DFT results

SevenNet-0+D3(BJ) (machine-learned potential) run on ZrP2O6F2 (P-3m1) finished: V/N = 13.7 Å³/atom
r2SCAN run on ZrMo4 (R-3m) finished: mass per unit volume = 9.478 g/cm3, mean nearest-neighbour distance = 2.729 Å, cell parameter a = 4.535 Å, c lattice constant = 14.02 Å, ⟨d_NN⟩ (Zr site, 8-fold coordination) = 2.818 Å
SCAN+rVV10 run on K3RbCl4 (Cmmm) (remark: doubtful: it includes the strain energy of another functional's geometry) finished: E_f = -2.26 eV/atom
MS2 run on Ni2SrB2N (I4/mmm) finished: density of states within about 0.2 eV of the Fermi energy = 0.429 states/eV per atom